A (100) slab of Ba3Bi2Sr (space group Immm, orthorhombic) (5.3 Å thick film) was studied in PBE, where its surface energy per unit area equals 0.29 J m-2. A (100) slab of La2Sb (space group I4/mmm, tetragonal) (4.6 Å thick film) was studied in SevenNet-0 (machine-learned potential), where its surface energy per unit area equals 0.48 J m-2.